## Pnma GeS(100) on P21/c La2SiO5(010)
r²SCAN+rVV10 results
work of separation: 0.64 J/m²
shortest distance across: 1.91 Å
interface dipole: 0.54 eV

## I41/amd ZrSiO4(100) on Pmmm KAuO2(011)
r²SCAN+rVV10 results
work of separation: 0.78 J/m²
shortest distance across: 2.43 Å
interface dipole: 1.74 eV

## Nb(110)/MoSi2(001)
r²SCAN+rVV10 results
remark: this method failed its lab check
work of separation: 4.40 J/m²
work of adhesion (at most twice the metal's surface energy): 4.40 J/m²
contact angle: 39 degrees

## ZnS(110) [F-43m]/BaZnOS(010) [Cmcm]
r²SCAN+rVV10 with HSE06 band edges results
valence offset (film less substrate): 0.19 eV
conduction offset (film less substrate): 0.22 eV

## crystalline RuTa/a-ZrO2, with 4.5 O/nm² at the interface
r2SCAN meta-GGA results
remark: a learned potential made the glass
work function of the parted electrode: 4.970 eV
unrelaxed work of separation: 3.561 J/m²

## Si0.28125Ge0.65625Sn0.0625/Si0.5625Ge0.4375 interface, strained to Ge (001)
HSE06+SOC results
electron barrier from the first layer into the second: -0.371 eV
hole barrier from the first layer into the second: 0.176 eV
calculated first layer's gap: 0.835 eV
calculated second layer's gap: 0.640 eV

## H interstitial at the Mo(110)/4H-SiC(0001) interface, impurity sheet density 0.61×10¹⁴ cm⁻²
r2SCAN meta-GGA results
remark: an idealized interface; this method failed its lab check on Si and Ge
shift of the electron barrier (doped less clean): 0.01 eV

## CuZn(110) on Al2O3(0001) (corundum structure)
r²SCAN+rVV10 results
remark: this method failed a lab check: a work of adhesion's change between two substrates
work of separation: 0.96 J/m²
work of adhesion (at most twice the metal's surface energy): 0.96 J/m²
contact angle: 114 degrees